PbLa3Sb4Se4S8 in No. 1, (100) surface; RPBE (remark: on the S side of (100), O next to La, H to La and S, at a higher saddle than the lowest, with the bond at 1.38 Å); RPBE transition-state energy for H2O dissociation: 0.31 eV